DFT results

formula & space group & case & method & remark & electron effective mass [m_e] \\
\hline
TiCO4 & P63mc & - & DFT-LDA & - & 2.68 \\
LaSiGeTaO8 & I-4m2 & - & DFT-LDA & doubtful & 1.88 \\
ZrSiC2 & P3m1 & - & GGA-PBE & doubtful & 0.79 \\
Na2MgSe2 & Ibam & +1.2% uniaxial strain along [001] & LAK & - & 0.25 \\
CdSn2GeO4 & Cm & - & GLLB-SC & - & 0.70 \\
HfSnSi2O8 & I-4m2 & uniaxial strain ∥ [001]: -1.5%, transverse dimensions constant & GGA-PBEsol & - & 0.43 \\
ordered Sc0.5Al0.5N & R-3m & uniaxial strain ∥ [11-20]: +3%, transverse dimensions constant & r²SCAN & doubtful & 0.40 \\
GaAlO3 & Cm & (001) in-plane biaxial strain of +2.25% & PBE+D2 & - & 0.31 \\
ordered Mg0.25Zn0.75Te & Pm & - & GGA-PBEsol & - & 0.10 \\
CdZn2S3 & P3m1 & -1.2% uniaxial deformation along [1-100] & GGA-PBE & - & 0.15 \\
ordered GeS0.25Se0.75 & Pm & -2.4% (001) biaxial strain, out-of-plane dimension fixed & rev-vdW-DF2 & - & 0.20 \\
LiPb2ReO6 & Fm-3m & - & rSCAN & - & 0.73 \\